First-principles data

We ran RPBE on an O vacancy near the interface of amorphous Al2O3 on amorphous InGa3Zn2O8 (0.4 Å into the amorphous Al2O3 from interface 2, total charge 0, reaction: among the atoms of the O vacancy + H2, a step that breaks Ga-H, Zn-O, Zn-O, O-Al and O-H and forms Ga-H, Zn-O, Zn-O, O-Al, Al-H, Al-O and Al-H) (remark: one path at one site in one model; not checked against measurements) and found that its FS energy referenced to the separated reactants, neutral site and gas-phase H2 is 0.35 eV.
When 1-hexene adsorbed on amorphous HfO2 surface bearing 6.7 OH groups per nm² (cell footprint 1.19 nm², gas pressure set to 10 Pa) is calculated with transition-state theory on HSE06-D3(BJ)//r2SCAN+rVV10 (remark: not checked against measurements; one patch of a glass that a learned potential made), the log10 of the equilibrium fractional coverage of the molecular (non-dissociated) precursor state at 250 °C, ignoring its reactions is -3.6.